Calculated properties

DFT-r2SCAN gives a (110) slab of Cu2BS3 in Cc (top layer a half-occupied layer of CuS, then Cu) a workfunction of 5.68 eV.

r2SCAN+rVV10 with HSE06 band edges predicts that a Cs-on-Tm antisite (Cs_Tm) in CsTmZnSe3 in Cmcm (remark: further charges may be stable) has a zero-phonon energy for electron capture at a centre of charge -1 of 1.82 eV, an E_rel (e⁻ capture at q = -1) of 0.61 eV, a ⟨ħω⟩ (e⁻ capture, initial q = -1) of 17 meV, a lower bound on the Huang–Rhys factor S for electron capture in charge state -1 of 37.0, a classical barrier height Eb for radiationless electron capture at defect charge -1 of 0.59 eV and an Eem (radiative e⁻ capture, initial charge -1) of 1.21 eV.

DFT-HSE06 predicts that Ca on Zr's site next to interstitial H in monoclinic ZrO2 in P21/c has a trap level Et − Ev (−1/−3) of 4.46 eV and a trap depth Ec − Et (−1/−3) of 0.74 eV.

r2SCAN with HSE06 band edges gives a N dopant on an O site (N_O) in Na2PdP2O7 in C2/c (on the 4e position, fractional coordinates 0, 0.53, 0.25) (remark: further charges may be stable) a photoluminescence linewidth at 300 K for recombination of a conduction-band electron with the defect in charge state 0 of 0.63 eV.